DFT results

Task: estimate the r2SCAN ΔSCF on r2SCAN+rVV10 geometries result for a C atom (in C5H7CuO2; bonded to 3 H and C; one of 2 alike) of the adsorbed product of the step Cu(acac)2 → Cu(acac)* + acac* on bare Al(111) (coverage 0.91 per nm²) (remark: its lab check passed, but had no case like this; the product may have lower forms).
Answer: C 1s BE (vs. EF, one-point calibration to experiment) 285.53 eV

Task: estimate the PBEsol ΔSCF on r2SCAN+rVV10 geometries result for a C atom (in C6H16N2Zr; bonded to 2 H, N and C; one of 2 alike) of the adsorbed product of the step O-H* + O-Zr(NEtMe)3* → (O)2Zr(NEtMe)2* + HNEtMe (earlier: Zr(NEtMe)4 binds at O-H and loses NEtMe as HNEtMe) on amorphous SiO2 with 4.1 OH per nm² (coverage 0.69 per nm²) (remark: its lab check passed, but had no case like this; one small patch, and a learned potential made the glass; the surface is metastable, as it has a lower form; the product may have lower forms).
Answer: binding energy Eb of the carbon 1s level with respect to the vacuum level of the surface without adsorbates (calibrated to one measured line) 290.98 eV

Q: What does PBEsol ΔSCF on r2SCAN geometries give for an added C atom (bonded to 1 O at 1.36 Å, 1 N at 1.42 Å and 2 Ti at 2.08 to 2.17 Å; 1.0 Å outside the electrode's outer plane) at C on O's site (1.0 Å outside the electrode's outer plane) in a stack of MIM structure with a monoclinic HfO₂(010) dielectric, TiN(001) electrodes and 7.5 × 10¹⁴ cm⁻² of excess O (remark: atoms' shifts narrowly missed their lab check; one small model of the interface; includes a wider rearrangement of the stack; atoms move off their sites; the oxide's binding energies are probably too high)?
A: The Fermi-level-referenced C 1s binding energy (calibrated with one measured line) is 285.00 eV.

Q: What does PBEsol ΔSCF on r2SCAN+rVV10 geometries give for a C atom (in C4H10Al; bonded to 2 H, C and Al, and to Hf of the surface) of reacted AlEt3 (split into C4H10Al (on Hf and O) and C2H5 (on Hf)) on pristine monoclinic HfO₂(001) (adsorption density 0.95 nm⁻²) (remark: its lab check passed, but had no case like this; the surface is metastable, as it has a lower form; other products may be lower)?
A: The binding energy Eb of the carbon 1s level with respect to the vacuum level of the surface without adsorbates (calibrated to one measured line) is 289.01 eV.